Simulation summary

At the DFT (PBEsol) level, a (010) thin film of Ru₂CuAl₃ (~12 Å thick ({110} of the parent cubic lattice), outermost Ru replaced by Ir) shows a workfunction of 4.68 eV.
At the DFT (PBEsol) level, the (110) facet of Sc₂IrAl (P4/mmm, tetragonal) (7.0 Å thick layer) shows a workfunction of 4.07 eV.
At the evGW0@r2SCAN level, In₃GaAl₄Sb₈ (Pm, monoclinic) shows a computed bandgap of 1.12 eV.
At the PET-OMat-S (machine-learned potential) level, Nb₂CuC MAX phase shows a lowest ω_opt(Γ) (< 0 if imaginary) of 48.68 1/cm.
According to DFT (PBEsol), the (100) facet of Cs₂PdTe₂ (Immm, orthorhombic) (4.1 Å thick layer) has a γ_surf of 0.46 J m-2.
At the hybrid DFT (HSE06) level, the point defect V_Se× (site 3 of 3) in Sc₆BSe₅ (C2/m, monoclinic) (36-atom supercell, referenced to the pure elements) (remark: doubtful: it includes the strain energy of another functional's geometry) shows a ΔEf of 4.29 eV.
According to hybrid DFT (HSE06), Ca2MgAu4Ga3 (P-4m2) has a near-Fermi-level density of states (DOS, window half-width ≈ 0.4 eV) of 0.388 states/eV per atom.
According to DFT (r2SCAN), SnTe (P63/mmc) has a near-Fermi-level density of states (DOS, window half-width ≈ 0.2 eV) of 0.148 states/eV per atom.
At the DFT (PBEsol) level, the point defect Cl_O (4-fold site) in BaCaRu₂O₈ (P1̄, triclinic) (on 1 of 24 sublattice sites) shows a computed widest band gap in the vicinity of the Fermi level of 0.299 eV and a computed gap between the highest occupied and lowest unoccupied levels of 0.299 eV.
At the PET-OMAD-S (machine-learned potential) level, the point defect Sr_Ca (20-fold site) in Ca₃Pd₂Au₇ (C2/m, monoclinic) (on 1 of 9 sublattice sites) shows a substitution energy E_sub of -0.16 eV.
According to DFT (PBEsol), the point defect V_Rb× in CsRbK₂OI₂ (I4mm, tetragonal) (35-atom supercell, referenced to the pure elements) has a ΔEf of 2.02 eV.
At the DFT-LDA level, the point defect Te_S in kesterite CZTS (on 1 of 16 sublattice sites) (remark: doubtful: it includes the strain energy of another functional's geometry) shows a substitution energy E_sub of 1.19 eV.